Simulation summary

Compound	Space group	System	Functional	Remark	Result
monoclinic K3LaNd2O6	C2/m	-	r2SCAN shifted to the HSE06 gap	4f levels left out	direct absorption onset at α = 1 μm⁻¹ 5.20 eV; calculated E_onset − Eg 0.05 eV; direct absorption onset at α = 10 μm⁻¹ 5.51 eV; direct contribution to the absorption coefficient at 589 nm 0.00 per μm; ideal solar cell efficiency for a 0.5 μm thick absorber with direct absorption only 0.0 %
tetragonal Sr2IrPd3Ge4	P-4m2	193Ir Mössbauer effect	DFT (r2SCAN)	-	Ir isomer shift relative to Ir metal -0.11 mm/s
tetragonal BaMgAgSn2	I-4m2	-	DFT (r2SCAN)	metallic, and in good metals electrons carry most of the heat	Pugh ratio (K/G) 1.67; P-wave velocity VP 3.74 km s⁻¹; transverse sound velocity 2.16 km s⁻¹; average speed of sound 2.40 km s⁻¹; characteristic Debye temperature Θ 235 K; κ_min 0.49 W/m·K
trigonal WMo2Te4S2	P3m1	-	r2SCAN+rVV10	-	reflection dip wavelength λ_dip 530 nm; reflectivity at the bottom of the spectral dip 37 %
hexagonal UAuGa	P63/mmc	-	DFT (r2SCAN)	-	mean Bader atomic volume of uranium 20.3 Å³; mean Bader atomic volume of gold 22.9 Å³; mean Bader atomic volume of gallium 16.0 Å³
monoclinic Na3GdBr6	P21/c	-	r2SCAN+rVV10	-	E_VBM − E_VBM(opposite spin) 0.11 eV; fully spin-polarised energy range at the bottom of the conduction band 1.07 eV
gallosilicate bromide sodalite (Na4Ga3Si3O12Br)	-	-	DFT (r2SCAN)	-	valence-band separation Ev1 − Ev2 0.00 eV
orthorhombic CdC10N2H8Br2	Cmmm	-	r2SCAN+rVV10 shifted to the HSE06 gap	-	index of refraction for a-polarized light (589 nm) 2.08; refractive index n along [010] at λ = 589 nm 2.00; real part of the refractive index for E ∥ c at 589 nm 1.67
tetragonal La2Pd5Sn	I4mm	-	DFT (r2SCAN)	-	Bader partial charge averaged over La sites 1.59 e; Bader partial charge averaged over Pd sites -0.65 e; Bader partial charge averaged over Sn sites 0.07 e
MgPdZnIn	Pmmm	-	DFT (r2SCAN)	-	Pd 4d orbital occupancy per atom 9.5; occupied Pd 4d band center relative to the Fermi level -3.45 eV; Zn 3d orbital occupancy per atom 10; occupied Zn 3d band center relative to the Fermi level -7.93 eV; In 5s orbital occupancy per atom 1.4; occupied In 5s band center relative to the Fermi level -6.35 eV
scheelite-type YAsO4	I41/a	-	DFT (r2SCAN)	-	me* in the ab plane 0.51 m₀; effective mass of electrons along the crystallographic c axis 0.59 m₀
Ag2Au8Bi	C2/m	-	DFT (r2SCAN)	-	Drude plasma frequency 5.26 eV; Fermi velocity vF (rms) 8.92 ×10⁵ m/s; resistivity–mean free path product (ρλ) 16.7 ×10⁻¹⁶ Ω m²; smallest principal plasma frequency 4.81 eV; maximum plasma frequency 6.05 eV; best-axis ρλ 13.1 ×10⁻¹⁶ Ω m²